Computed values

| Compound | Method | Shortest adsorbate-to-substrate C–Ru bond distance [angstrom] | Longest C-C bond length in the adsorbate [angstrom] |
|---|---|---|---|
| CH3C(C)CCCH3 adsorbed on Ru(10-11) | rev-vdW-DF2 | 2.10 | 1.51 |